Ga$_{2}$Co$_{3}$Nb (space group P4/mmm); r²SCAN; d ln M/d ln V: 3.19; bulk modulus under hydrostatic loading: 156 GPa
HgRhPu (space group Cmcm); r²SCAN; average QTAIM atomic volume of Pu: 20.6 Å3; average QTAIM atomic volume of Rh: 19.9 Å3; average QTAIM atomic volume of Hg: 24.9 Å3
Li2CoSnO4 (space group P2/m); HSE; highest Co on-site moment magnitude within atom-centered spheres: 2.62 μ_B
Tl$_{3}$Se$_{2}$O$_{8}$ (space group R$\bar{3}$m); r2SCAN+rVV10; density of states at the Fermi energy: 0.19 per eV per atom
Mo$_{4}$WV$_{4}$ (space group I4/mmm); r²SCAN; modulus of elasticity in shear: 79.5 GPa; Young's modulus E: 215 GPa; Poisson ratio (ν): 0.35; ρ$_{calc}$: 9.83 g/cm3; bulk modulus under hydrostatic loading: 246 GPa; universal anisotropic index: 0.91
TiMn$_{7}$Ca$_{6}$Sr$_{2}$O$_{24}$ (space group P1); r2SCAN+U; E$_{form}$: -2.6 eV per atom
CdNa$_{4}$P$_{2}$ (space group R$\bar{3}$m); r2SCAN+rVV10; electron effective mass in the ab plane: 0.29 m_0; effective mass of electrons along the crystallographic c axis: 0.17 m_0
AlIrCa (space group Pbcm); r²SCAN; Al quadrupolar coupling magnitude: 10.5 MHz; highest Al NQR frequency: 2.90 MHz
Al$_{4}$CuIrSr$_{2}$ (space group Amm2); r²SCAN; resistivity × MFP, worst axis: 25.1 ×10⁻¹⁶ Ω m²
wolframite-type NiMoO4 (space group P2/c); r2SCAN+U; hole effective mass at 8° from the normal to the ab plane: 2.8 m_0; m$_{h}$* (8° from a): 4.1 m_0; hole effective mass along the b axis: 7.9 m_0
Mn$_{3}$CoO$_{8}$ (space group P6$_{3}$mc); r2SCAN+U; average Co spin magnetic moment within the atomic sphere: 0.90 μ_B; average Mn spin magnetic moment within the atomic sphere: 2.60 μ_B
Mg$_{3}$GeN (space group Pm$\bar{3}$m); r²SCAN; magnetic moment on the germanium atom: 0.11 μ_B
Ni$_{15}$Co (space group P4/mmm); r²SCAN; occupation n_3d per Co atom: 7.7; centre of gravity of the occupied Co 3d states with respect to the Fermi energy: -2.86 eV; occupation n_3d per Ni atom: 8.8; centre of gravity of the occupied Ni 3d states with respect to the Fermi energy: -2.42 eV
WTlRbCl$_{6}$ (space group P$\bar{3}$1c); r2SCAN+U+rVV10; m* of holes parallel to the (001) plane: 2.9 m_0; hole effective mass along the c axis: 5.8 m_0
HfS$_{2}$ (space group R$\bar{3}$m); r2SCAN+rVV10 shifted to the HSE06 gap; refractive index n (λ → ∞): 2.74; electronic contribution to the dielectric constant: 7.48; real refractive index (589 nm): 3.05; birefringence in the long-wavelength limit: 0.375; 589 nm birefringence: 0.515; direct absorption onset at α = 1 μm⁻¹: 2.83 eV [measured: HfS2 (P-3m1): refractive index = 2.49, electronic permittivity = 6.2 (in the basal plane, infrared reflectivity)]
Al$_{2}$CuCr (space group P4/mmm); r²SCAN; perceptual lightness L*: 76; color coordinate a*: 0.00; CIE 1976 b* coordinate: 2; C*$_{ab}$: 2